{"formula": "NiO", "sg": "Fm-3m", "xc": "RPBE", "TO phonon at Γ [cm⁻¹]": 308, "experimental value": "zone-centre TO phonon 390 cm⁻¹ (rock-salt, far-IR reflectance)"}
{"formula": "pyrochlore neodymium zirconate", "xc": "r2SCAN+D3", "remark": "the highest polar mode's", "TO phonon at Γ [cm⁻¹]": 502}
{"formula": "zinc telluride (ZnTe)", "xc": "hybrid DFT (HSE06)", "TO phonon at Γ [cm⁻¹]": 174, "experimental value": "zone-centre TO phonon 177 cm⁻¹ (zincblende, bulk sample)"}
{"formula": "zinc(II) selenide (ZnSe)", "xc": "r2SCANh", "TO phonon at Γ [cm⁻¹]": 205, "experimental value": "zone-centre TO phonon 209 cm⁻¹ (zincblende, 298 K)"}
{"formula": "NaNO2", "sg": "Imm2", "xc": "r2SCAN+D3", "remark": "the highest polar mode's", "TO phonon at Γ [cm⁻¹]": 1370}
{"formula": "barium manganite (BaMnO3)", "sg": "P6_3mc", "xc": "revPBE+D3", "remark": "the highest polar mode's", "TO phonon at Γ [cm⁻¹]": 584}
{"formula": "ceria (cerium dioxide)", "sg": "Fm-3m", "xc": "hybrid DFT (HSE06)", "TO phonon at Γ [cm⁻¹]": 266, "experimental value": "zone-centre TO phonon 275 cm⁻¹ (F1u mode)"}
{"formula": "Cs2AgBiBr6", "sg": "Fm-3m", "xc": "PBE0", "remark": "the highest polar mode's", "TO phonon at Γ [cm⁻¹]": 129}
{"formula": "schafarzikite (FeSb2O4)", "xc": "revPBE+D3", "remark": "D3 may have made this false; the highest polar mode's", "TO phonon at Γ [cm⁻¹]": 667}
{"formula": "wurtzite BeO", "sg": "P63mc", "xc": "DFT (r2SCAN)", "remark": "the highest polar mode's", "TO phonon at Γ [cm⁻¹]": 736, "experimental value": "zone-centre TO phonon 678 cm⁻¹ (wurtzite, A1, Raman spectroscopy)"}
{"formula": "trigonal lithium hexafluorozirconate", "xc": "DFT (r2SCAN)", "remark": "the highest polar mode's", "TO phonon at Γ [cm⁻¹]": 495}
{"formula": "rhombohedral Bi2Te3", "sg": "R-3m", "xc": "HSE06+D3", "remark": "the highest polar mode's", "TO phonon at Γ [cm⁻¹]": 142}
{"formula": "pyrophanite (MnTiO3)", "sg": "R-3", "xc": "BLYP", "remark": "the highest polar mode's", "TO phonon at Γ [cm⁻¹]": 615}
{"formula": "beta-potassium sulphate", "xc": "r2SCAN+D3", "remark": "the highest polar mode's", "TO phonon at Γ [cm⁻¹]": 1171}
{"formula": "antifluorite magnesium silicide", "xc": "vdW-DF2", "TO phonon at Γ [cm⁻¹]": 246, "experimental value": "zone-centre TO phonon 267 cm⁻¹ (fluorite, infrared-active F1u mode)"}
{"formula": "rocksalt ytterbium monosulfide", "xc": "rVV10", "TO phonon at Γ [cm⁻¹]": 217, "experimental value": "zone-centre TO phonon 199 cm⁻¹ (IR)"}
{"formula": "silicon (Si)", "xc": "rev-vdW-DF2", "TO phonon at Γ [cm⁻¹]": 506, "LO phonon at Γ [cm⁻¹]": 506, "experimental value": "zone-centre TO phonon 519 cm⁻¹ (diamond structure, Raman line, low temperature, Raman scattering), zone-centre LO phonon 508 cm⁻¹ (diamond, 290 K)"}
{"formula": "cubic boron arsenide", "sg": "F-43m", "xc": "B3LYP", "TO phonon at Γ [cm⁻¹]": 695, "experimental value": "zone-centre TO phonon 695 cm⁻¹ (zinc blende, Raman scattering)"}
{"formula": "lanthanum hafnium oxide pyrochlore", "xc": "revPBE+D3", "remark": "the highest polar mode's", "TO phonon at Γ [cm⁻¹]": 488}
{"formula": "hausmannite (trimanganese tetraoxide)", "xc": "revPBE+D3", "remark": "D3 may have made this false; the highest polar mode's", "TO phonon at Γ [cm⁻¹]": 562}
{"formula": "KLuW (KLuW2O8)", "sg": "C2/c", "xc": "PBE+D3", "remark": "the highest polar mode's", "TO phonon at Γ [cm⁻¹]": 899}
{"formula": "perovskite potassium magnesium trifluoride", "sg": "Pm-3m", "xc": "DFT-PBEsol", "remark": "the highest polar mode's", "TO phonon at Γ [cm⁻¹]": 461}
{"formula": "cubic STO", "sg": "Pm-3m", "xc": "AM05", "remark": "the highest polar mode's", "TO phonon at Γ [cm⁻¹]": 524}
{"formula": "zinc chromite (ZnCr2O4)", "sg": "Fd-3m", "xc": "PBE+U", "remark": "the highest polar mode's", "TO phonon at Γ [cm⁻¹]": 573}
{"formula": "aluminum nitride (AlN)", "sg": "F-43m", "xc": "DFT (LDA)", "TO phonon at Γ [cm⁻¹]": 664, "experimental value": "zone-centre TO phonon 651 cm⁻¹ (zincblende)"}
{"formula": "C12A7 (Ca12Al14O33)", "sg": "I-4", "xc": "BLYP", "remark": "the highest polar mode's", "TO phonon at Γ [cm⁻¹]": 881}
{"formula": "corundum-type Mg4Ta2O9", "sg": "P-3c1", "xc": "hybrid DFT (HSE06)", "remark": "the highest polar mode's", "TO phonon at Γ [cm⁻¹]": 776}
{"formula": "gray tin (tin)", "xc": "DFT-PBEsol", "TO phonon at Γ [cm⁻¹]": 180, "LO phonon at Γ [cm⁻¹]": 180, "experimental value": "zone-centre TO phonon 196.7 cm⁻¹ (α, bulk sample, Raman), zone-centre LO phonon 6 THz (α (diamond type))"}
{"formula": "rocksalt rubidium chloride", "xc": "PBE0", "TO phonon at Γ [cm⁻¹]": 106, "experimental value": "zone-centre TO phonon 118 cm⁻¹ (single crystal, far-infrared absorption)"}
{"formula": "MgFe2O4", "sg": "Imma", "xc": "B3LYP", "remark": "the highest polar mode's", "TO phonon at Γ [cm⁻¹]": 669}
{"formula": "perovskite KCoF3", "sg": "Pm-3m", "xc": "PBE+U", "remark": "the highest polar mode's", "TO phonon at Γ [cm⁻¹]": 204}
{"formula": "zincblende boron phosphide", "xc": "DFT-PBE", "TO phonon at Γ [cm⁻¹]": 800, "experimental value": "zone-centre TO phonon 101.7 meV, or 820.3 cm⁻¹ (zincblende, 300 K)"}